Computed values

compound; symmetry; system; theory; orientationally averaged effective hole mass (harmonic average) [m_0]
α-Li3AlH6; -; uniaxially strained by +3% along [0001], zero transverse strain; AM05; 0.942
K3SbS4; I-43m; -; DFT-PBEsol; 1.476